## tetragonal In<sub>4</sub>Ba [I4/mmm]
PBE results
density of states N(E) averaged over approximately E<sub>F</sub> ± 0.2 eV: 0.266 states/eV per atom

## Zr2TiNbN4 [C2/m]
r²SCAN results
density of states N(E) averaged over approximately E<sub>F</sub> ± 0.2 eV: 0.373 states/eV per atom

## Mn2PAs [Pmc21]
PBEsol results
density of states N(E) averaged over approximately E<sub>F</sub> ± 0.2 eV: 0.518 states/eV per atom
spin polarization near E<sub>F</sub>: -53.73 %
largest atomic spin magnetic moment: 1.573 μB

## rhombohedral NbTaCN(11-20) surface [R3m], 9.4 Å film
PBEsol results
density of states N(E) averaged over approximately E<sub>F</sub> ± 0.2 eV: 0.450 states/eV per atom

## orthorhombic TiGeSi [Fdd2]
PBE results
density of states N(E) averaged over approximately E<sub>F</sub> ± 0.2 eV: 0.358 states/eV per atom

## monoclinic ordered W<sub>0.5</sub>Mo<sub>0.5</sub>Si<sub>2</sub>(100) surface [C2/m], 11.8 Å film
PBE results
density of states N(E) averaged over approximately E<sub>F</sub> ± 0.2 eV: 0.426 states/eV per atom

## C54 TiGe<sub>2</sub>(100) surface, 7.4 Å film
PBE results
density of states N(E) averaged over approximately E<sub>F</sub> ± 0.2 eV: 0.808 states/eV per atom

## orthorhombic ordered Zr<sub>0.5</sub>Ti<sub>0.5</sub>Si(100) surface [Pmn2<sub>1</sub>], 3.7 Å film
PBE results
density of states N(E) averaged over approximately E<sub>F</sub> ± 0.2 eV: 0.732 states/eV per atom

## Ir<sub>2</sub>P, (111) thin film, about 10 Å thick, with Rh for the outermost Ir
PBE results
density of states N(E) averaged over approximately E<sub>F</sub> ± 0.2 eV: 0.358 states/eV per atom

## karelianite (V<sub>2</sub>O<sub>3</sub>)
PBE+D2 results
remark: doubtful
density of states N(E) averaged over approximately E<sub>F</sub> ± 0.2 eV: 0.272 states/eV per atom
spin polarization near E<sub>F</sub>: 29.80 %

## tetragonal Ni<sub>2</sub>LuB<sub>2</sub>C(100) surface [I4/mmm], 5.2 Å film
PBE results
density of states N(E) averaged over approximately E<sub>F</sub> ± 0.2 eV: 0.575 states/eV per atom

## trigonal GaCuS<sub>2</sub> [P3m1]
PBEsol results
density of states N(E) averaged over approximately E<sub>F</sub> ± 0.2 eV: 0.103 states/eV per atom

## trigonal W<sub>2</sub>Ti [P-3m1]
PBE results
density of states N(E) averaged over approximately E<sub>F</sub> ± 0.2 eV: 1.055 states/eV per atom
mean carrier speed at the Fermi energy: 3.819 10⁵ m/s

## NiRe<sub>3</sub>, (0001) thin film, about 9 Å thick, with Pt for the outermost Ni
MS2 results
density of states N(E) averaged over approximately E<sub>F</sub> ± 0.2 eV: 0.561 states/eV per atom

## GeSiCSn [R3m], (11-20) surface, 5.6 Å film
PBE results
density of states N(E) averaged over approximately E<sub>F</sub> ± 0.2 eV: 0.507 states/eV per atom

## monoclinic ordered PtGe<sub>0.5</sub>Si<sub>0.5</sub> [P2<sub>1</sub>/m]
PBE results
density of states N(E) averaged over approximately E<sub>F</sub> ± 0.2 eV: 0.264 states/eV per atom